Task: estimate the GGA-PBEsol result for MgPdGa (space group P-6m2).
Answer: resistivity at 300 K 8 μΩ cm

Q: What does r²SCAN give for CuPdBa2P2 (space group P-6m2)?
A: The density of states within about 0.2 eV of the Fermi level is 0.238 states/eV per atom, the Drude plasma energy (mean over directions) is 3.282 eV, the Drude plasma energy (in the basal plane) is 4.017 eV, the Drude plasma energy (along c) is 0.179 eV, the resistivity times mean free path, ρλ (mean over directions) is 31.87 10⁻¹⁶ Ω m² and the resistivity times mean free path, ρλ (in the basal plane) is 21.27 10⁻¹⁶ Ω m².

Q: What does HSE give for BaB2PbO6 (space group R-3)?
A: The theoretical smallest direct gap is 4.097 eV.

Task: estimate the GGA-PBEsol result for Cr4Zn (space group I4/m).
Answer: lowest optical phonon at the zone centre (negative if imaginary) 200.7 cm⁻¹

Task: estimate the r²SCAN result for ordered In0.2Ga0.6Al0.2N (space group R3m) (biaxially strained by -0.8% in the (0001) plane).
Answer: energy relative to the unstrained cell 1.977 meV/atom and mean in-plane stress, positive in tension -3.346 GPa

Task: estimate the GGA-PBEsol result for PdIn7Au4 (space group P-43m).
Answer: density of states within about 0.4 eV of the Fermi level 0.411 states/eV per atom

Q: What does GGA-PBEsol give for AgCd2InSe4 (space group I-42m) (remark: without LO-TO splitting)?
A: The highest zone-center phonon frequency is 203 cm⁻¹.

Q: What does GGA-PBEsol give for CdCsAs (space group C2/m)?
A: The lowest optical phonon at the zone centre (negative if imaginary) is 26.21 cm⁻¹.

Task: estimate the r2SCAN+SOC result for Zr6CN5 (space group P-3m1).
Answer: density of states within about 0.4 eV of the Fermi level 0.297 states/eV per atom

Q: What does MACE-MPA-0 (machine-learned potential) give for PbAlO3 (space group P-31m)?
A: The formation energy is -2.0 eV per atom.

Task: estimate the GGA-PBEsol result for Al3P2As (space group C2/m).
Answer: bulk modulus 74 GPa

Q: What does GGA-PBEsol give for AlMo2Sb3 (space group P-4m2) (remark: doubtful: the cell is unstable against strain in DFT)?
A: The elastic constant C11 is 120.8 GPa, the elastic constant C12 is 181.8 GPa, the elastic constant C13 is 90.08 GPa, the elastic constant C33 is 236.6 GPa and the elastic constant C44 is 82.85 GPa.